Simulation summary

r²SCAN gives CaRhSn5 (space group P4/mmm) an absorption cross section per unit volume of a small sphere in water from 400 to 700 nm of 13 μm²/μm³ and an absorption cross section per unit volume of a small sphere in water from 700 to 1350 nm of 3.5 μm²/μm³.

r²SCAN predicts that Sc$_{4}$PdPt$_{2}$Au intermetallic (space group No. 166) has an absorption cross section per unit volume of a small sphere in water from 400 to 700 nm of 31 μm²/μm³ and an absorption cross section per unit volume of a small sphere in water from 700 to 1350 nm of 6.3 μm²/μm³.